transition-state theory on HSE06-D3(BJ)//r²SCAN+rVV10 with a CCSD(T) cluster correction run on α-cristobalite SiO₂(101) surface with 4.9 single silanols/nm², etch step (*NH)2(*O)SiF + H(g) → (*NH)2SiHF + *O• (H• breaking the Si-O back bond, from the Si side; NH in place of two of the site's O neighbours), 1.63 nm² cell (remark: this method missed its lab check on barriers; a lower path may exist; semilocal DFT tends to lower or remove radicals' barriers; the saddle may be that of another motion) finished: log10 of the rate of crossing the barrier in s⁻¹ (from the gas at 1 Torr, per free site, 25 °C) = -36.5, log10 of the rate of crossing the barrier in s⁻¹ (from the gas at 1 Torr, per free site, 250 °C) = -18.7, log10 of the rate of crossing the barrier in s⁻¹ (from the gas at 1 Torr, per free site, 600 °C) = -9.3
transition-state theory on r²SCAN+rVV10 run on otherwise uncovered (101̄0) surface of GaN, reaction NH3(g) + Cl* → NH2* + HCl(g) (exchange with a surface group; the molecule's H atom bonds to the surface group's Cl atom, and the rest of the molecule stays on the surface) at a surface Ga atom, a neighbouring N bears H, 1.32 nm² cell (remark: not checked against measurements; a higher saddle may lie on the way; the barrier may be largely the molecule's release from another site; the products lie above the transition state) finished: log10 of the rate of crossing the barrier in s⁻¹ (from the gas at 1 Torr, per free site, 700 °C) = -2.7, log10 of the rate of crossing the barrier in s⁻¹ (from the gas at 1 Torr, per free site, 900 °C) = -1.7, log10 of the rate of crossing the barrier in s⁻¹ (from the gas at 1 Torr, per free site, 1100 °C) = -1.0, log10 of the rate constant of crossing the barrier in s⁻¹ (from the adsorbed state, 700 °C) = -0.8, log10 of the rate constant of crossing the barrier in s⁻¹ (from the adsorbed state, 900 °C) = 1.7, log10 of the rate constant of crossing the barrier in s⁻¹ (from the adsorbed state, 1100 °C) = 3.5
transition-state theory on r²SCAN+rVV10 run on otherwise H-covered Si(110), reaction C2H4(g) → C2H4* (addition to dangling bonds; one C atom bonds to each site) at two top atoms that face each other across a trough (bare Si and bare Si), 1.25 nm² cell (remark: this method missed its lab check on barriers; the saddle may be that of another motion) finished: log10 of the rate of crossing the barrier in s⁻¹ (from the gas at 1 Torr, per free site, 400 °C) = 4.7, log10 of the rate of crossing the barrier in s⁻¹ (from the gas at 1 Torr, per free site, 600 °C) = 4.2, log10 of the rate of crossing the barrier in s⁻¹ (from the gas at 1 Torr, per free site, 800 °C) = 3.9, log10 of the rate of crossing the barrier in s⁻¹ (from the gas at 1 Torr, per free site, 1000 °C) = 3.8, log10 of the rate constant of crossing the barrier in s⁻¹ (from the adsorbed state, 400 °C) = 9.4, log10 of the rate constant of crossing the barrier in s⁻¹ (from the adsorbed state, 600 °C) = 10.0
transition-state theory on RPBE//r²SCAN+rVV10 run on LiF(100) slab, ligand transfer F* + NbCl5 → Cl* + NbFCl4, which hands Cl to a top Li atom (originally bonded to 5 F), 1.18 nm² cell (remark: r2SCAN+rVV10 missed its lab check on barriers; a higher saddle may lie on the way; a lower path may exist; this method's largest rise lies between other states) finished: log10 of the rate of crossing the barrier in s⁻¹ (from the gas at 1 Torr, per free site, 150 °C) = -4.9, log10 of the rate of crossing the barrier in s⁻¹ (from the gas at 1 Torr, per free site, 250 °C) = -3.8, log10 of the rate of crossing the barrier in s⁻¹ (from the gas at 1 Torr, per free site, 350 °C) = -3.1
transition-state theory on HSE06-D3(BJ)//r²SCAN+rVV10 with a CCSD(T) cluster correction run on Si₀.₅Ge₀.₅(100)-(2×1) surface, each dimer atom capped by one Cl, etch step H(g) → H (on its neighbour Si), with the surface's Si-Si parted (the first reaction of H• near the Si-Si back bond of (*GeCl)(*Si)2SiCl), near the site: one Si atom starts bonded to Si at 2.36, Si at 2.36, Si at 2.39, Ge at 2.41 Å, 1.22 nm² cell (remark: this method missed its lab check on barriers; another bond may react more easily; one random arrangement of the alloy; semilocal DFT tends to lower or remove radicals' barriers; the saddle may be that of another motion) finished: log10 of the rate of crossing the barrier in s⁻¹ (from the gas at 1 Torr, per free site, 25 °C) = 4.3, log10 of the rate of crossing the barrier in s⁻¹ (from the gas at 1 Torr, per free site, 250 °C) = 4.7, log10 of the rate of crossing the barrier in s⁻¹ (from the gas at 1 Torr, per free site, 600 °C) = 5.0
transition-state theory on HSE06-D3(BJ)//r²SCAN+rVV10 run on clean TiO₂-terminated (001) surface of tetragonal SrTiO₃, etch step PF3(g) → F (on 1 Ti) + PF2 (on 1 O and 1 Ti) (PF3 breaking its P-F bond), 1.21 nm² cell (remark: not checked against measurements) finished: log10 of the rate of crossing the barrier in s⁻¹ (from the gas at 1 Torr, per free site, 600 °C) = 4.2
transition-state theory on HSE06-D3(BJ)//r²SCAN+rVV10 run on β-Si₃N₄(0001) surface with 6.0 Si-H and 6.0 NH groups per nm², etch step (*N)2(*NH)SiH + HCl(g) → (*N)2(*NH)SiCl + H2(g) (HCl replacing H), 1.50 nm² cell (remark: r2SCAN+rVV10 missed its lab check on barriers) finished: log10 of the rate of crossing the barrier in s⁻¹ (from the gas at 1 Torr, per free site, 25 °C) = -17.2, log10 of the rate of crossing the barrier in s⁻¹ (from the gas at 1 Torr, per free site, 250 °C) = -8.6, log10 of the rate of crossing the barrier in s⁻¹ (from the gas at 1 Torr, per free site, 600 °C) = -3.9, log10 of the rate constant of crossing the barrier in s⁻¹ (from the adsorbed state, 25 °C) = -13.1, log10 of the rate constant of crossing the barrier in s⁻¹ (from the adsorbed state, 250 °C) = -2.2, log10 of the rate constant of crossing the barrier in s⁻¹ (from the adsorbed state, 600 °C) = 3.6
transition-state theory on rev-vdW-DF2//r²SCAN+rVV10 run on 4H-SiC(0001) fully terminated by OH on the top-layer Si atoms, one per atom, reaction O-H* + Si2Cl6 → O-Si(SiCl3)Cl2* + HCl (first ligand exchange; SiCl3 = trichlorosilyl), 0.98 nm² cell (remark: r2SCAN+rVV10 missed its lab check on barriers; on the hexagonally stacked one of this polytype's two terraces) finished: log10 of the rate of crossing the barrier in s⁻¹ (from the gas at 1 Torr, per free site, 100 °C) = -17.0, log10 of the rate of crossing the barrier in s⁻¹ (from the gas at 1 Torr, per free site, 200 °C) = -13.6, log10 of the rate of crossing the barrier in s⁻¹ (from the gas at 1 Torr, per free site, 300 °C) = -11.4, log10 of the rate of crossing the barrier in s⁻¹ (from the gas at 1 Torr, per free site, 400 °C) = -9.7, log10 of the rate constant of crossing the barrier in s⁻¹ (from the adsorbed state, 100 °C) = -10.3, log10 of the rate constant of crossing the barrier in s⁻¹ (from the adsorbed state, 200 °C) = -5.7
transition-state theory on rev-vdW-DF2//r²SCAN+rVV10 run on β-ZrF4(100) with one added ZrF4 unit, ligand transfer F* + HI → I* + HF, which hands I to the added Zr atom (originally bonded to 6 F), 1.54 nm² cell (remark: r2SCAN+rVV10 missed its lab check on barriers; the products lie above the transition state) finished: log10 of the rate of crossing the barrier in s⁻¹ (from the gas at 1 Torr, per free site, 150 °C) = 0.5, log10 of the rate of crossing the barrier in s⁻¹ (from the gas at 1 Torr, per free site, 250 °C) = 0.8, log10 of the rate of crossing the barrier in s⁻¹ (from the gas at 1 Torr, per free site, 350 °C) = 1.0, log10 of the rate constant of crossing the barrier in s⁻¹ (from the adsorbed state, 150 °C) = 8.3, log10 of the rate constant of crossing the barrier in s⁻¹ (from the adsorbed state, 250 °C) = 9.0, log10 of the rate constant of crossing the barrier in s⁻¹ (from the adsorbed state, 350 °C) = 9.5
transition-state theory on ωB97M-V//r²SCAN+rVV10 run on InAs(110) at zero adsorbate coverage, etch step SF4(g) → 2 F (each on 1 In) + SF2 (on 1 As) (SF4 breaking its S-F bond), 1.57 nm² cell (remark: not checked against measurements; the saddle may be that of another motion) finished: log10 of the rate of crossing the barrier in s⁻¹ (from the gas at 1 Torr, per free site, 25 °C) = 4.7, log10 of the rate of crossing the barrier in s⁻¹ (from the gas at 1 Torr, per free site, 250 °C) = 3.0, log10 of the rate of crossing the barrier in s⁻¹ (from the gas at 1 Torr, per free site, 600 °C) = 2.4, log10 of the rate constant of crossing the barrier in s⁻¹ (from the start of the path, 25 °C) = 9.3, log10 of the rate constant of crossing the barrier in s⁻¹ (from the start of the path, 250 °C) = 10.6, log10 of the rate constant of crossing the barrier in s⁻¹ (from the start of the path, 600 °C) = 11.3
transition-state theory on ωB97M-V//r²SCAN+rVV10 run on hydroxylated anatase TiO2(001), with 4.7 terminal OH per nm², reaction OH* + H2O2 → OOH* + H2O (surface group's replacement), 1.28 nm² cell (remark: not checked against measurements; a higher saddle may lie on the way; the products lie above the transition state) finished: log10 of the rate of crossing the barrier in s⁻¹ (from the gas at 1 Torr, per free site, 100 °C) = 1.7, log10 of the rate of crossing the barrier in s⁻¹ (from the gas at 1 Torr, per free site, 200 °C) = 1.5, log10 of the rate of crossing the barrier in s⁻¹ (from the gas at 1 Torr, per free site, 300 °C) = 1.4, log10 of the rate of crossing the barrier in s⁻¹ (from the gas at 1 Torr, per free site, 400 °C) = 1.4, log10 of the rate constant of crossing the barrier in s⁻¹ (from the adsorbed state, 100 °C) = 4.9, log10 of the rate constant of crossing the barrier in s⁻¹ (from the adsorbed state, 200 °C) = 6.7
transition-state theory on ωB97M-V//r²SCAN+rVV10 run on clean GaAs(110) surface, reaction H2Se(g) → SeH* + H* (dissociative adsorption; SeH goes to the Ga atom and H to the As atom) at two bonded surface atoms (bare Ga and bare As), 1.35 nm² cell (remark: r2SCAN+rVV10 missed its lab check on barriers) finished: log10 of the rate of crossing the barrier in s⁻¹ (from the gas at 1 Torr, per free site, 400 °C) = 0.5, log10 of the rate of crossing the barrier in s⁻¹ (from the gas at 1 Torr, per free site, 550 °C) = 0.8, log10 of the rate of crossing the barrier in s⁻¹ (from the gas at 1 Torr, per free site, 700 °C) = 1.1, log10 of the rate constant of crossing the barrier in s⁻¹ (from the adsorbed state, 400 °C) = 6.2, log10 of the rate constant of crossing the barrier in s⁻¹ (from the adsorbed state, 550 °C) = 7.5, log10 of the rate constant of crossing the barrier in s⁻¹ (from the adsorbed state, 700 °C) = 8.4
transition-state theory on r²SCAN+rVV10 run on 2×2-reconstructed AlN(0001) surface with N adatoms and H coverage, reaction H(g) + H* → H2(g) (abstraction by a radical) at a surface N adatom, 1.00 nm² cell (remark: this method missed its lab check on barriers) finished: log10 of the rate of crossing the barrier in s⁻¹ (from the gas at 1 Torr, per free site, 1100 °C) = 4.3, log10 of the rate of crossing the barrier in s⁻¹ (from the gas at 1 Torr, per free site, 1350 °C) = 4.5, log10 of the rate of crossing the barrier in s⁻¹ (from the gas at 1 Torr, per free site, 1600 °C) = 4.8